Calculated properties

hafnium titanium iridium silicide (HfTiIr2Si4) in Pm, No. 6
functional: LAK
density of electronic states g(E) within roughly 0.2 eV on either side of the Fermi level: 0.480 states/eV per atom

manganese nickel antimonide (MnNiSb) in F-43m, No. 216, cell parameters taken from MnPtSb
functional: PBE
density of electronic states g(E) within roughly 0.2 eV on either side of the Fermi level: 0.388 states/eV per atom
average band velocity magnitude at E_F: 6.003 10⁵ m/s
spin polarization around the Fermi energy: 47.91 %
maximum local spin moment: 3.917 μ_B
lab value: unstrained MnNiSb (half-Heusler, F-43m): ordered moment = 3.85 μB (for Mn, spin moment only, XMCD sum rules)

hexagonal Co2Ge
functional: SCAN
density of electronic states g(E) within roughly 0.2 eV on either side of the Fermi level: 0.849 states/eV per atom

CoNi3Ge2Si2 in Pm, +1.5% uniaxial strain along [001]
functional: r2SCAN
density of electronic states g(E) within roughly 0.2 eV on either side of the Fermi level: 0.285 states/eV per atom

Au1 O2 P1 in R-3m, No. 166, cell parameters taken from AuAsO2
functional: PBEsol
remark: doubtful
density of electronic states g(E) within roughly 0.2 eV on either side of the Fermi level: 0.098 states/eV per atom

cerium indium oxide (Ce2InO2) in I4/mmm, No. 139
functional: SCAN
density of electronic states g(E) within roughly 0.2 eV on either side of the Fermi level: 1.267 states/eV per atom

CuInTe2 in R3m, +0.8% biaxial strain in the (0001) plane
functional: PBEsol
density of electronic states g(E) within roughly 0.2 eV on either side of the Fermi level: 0.128 states/eV per atom
strain energy E_s: 0.945 meV per atom
average in-plane stress (σ_xx + σ_yy)/2 (tensile > 0): 0.763 GPa
average band velocity magnitude at E_F: 3.980 10⁵ m/s

tin platinum selenide (SnPt2Se6) in P-3m1, No. 164, (0001)-plane biaxial strain: +3%, cell clamped out of plane
functional: optB88-vdW
density of electronic states g(E) within roughly 0.2 eV on either side of the Fermi level: 0.120 states/eV per atom

AuGa2 in Fm-3m
functional: r2SCAN
density of electronic states g(E) within roughly 0.2 eV on either side of the Fermi level: 0.293 states/eV per atom
average band velocity magnitude at E_F: 11.62 10⁵ m/s

rock-salt HfC in Fm-3m, +2% biaxial strain in the (001) plane
functional: PBE
density of electronic states g(E) within roughly 0.2 eV on either side of the Fermi level: 0.141 states/eV per atom
strain energy E_s: 16.64 meV per atom
average in-plane stress (σ_xx + σ_yy)/2 (tensile > 0): 10.17 GPa

Fe2CoIn intermetallic in P4/mmm, No. 123
functional: PBE
density of electronic states g(E) within roughly 0.2 eV on either side of the Fermi level: 0.831 states/eV per atom
average band velocity magnitude at E_F: 2.331 10⁵ m/s
spin polarization around the Fermi energy: -64.35 %
Voigt–Reuss–Hill shear modulus: 56.28 GPa
E_VRH: 149.6 GPa
C11: 180.8 GPa

tantalum selenide (TaSe2), atomically thin sheet, uniaxial Δa/a_0 = +1.5%, with a the shortest lattice vector
functional: r2SCAN
density of electronic states g(E) within roughly 0.2 eV on either side of the Fermi level: 0.772 states/eV per atom
strain energy E_s: 2.235 meV per atom
uniaxial stress (tension positive): 1.342 N/m